silver indium aluminum telluride (AgInAl₄Te₈) (space group C2) by AMSET without the carriers' screening of phonons (r2SCAN's bands fitted to HSE06's, with spin-orbit coupling) -> maximum n-type power factor along the best axis at 600 K (AMSET) 11.5 μW/(cm K²), n-type electrical conductivity from AMSET at a carrier density of 10¹⁹ cm⁻³ and T = 600 K 102 S/cm, AMSET-calculated mobility at 600 K for an electron concentration of 10¹⁹ cm⁻³ 64 cm²/Vs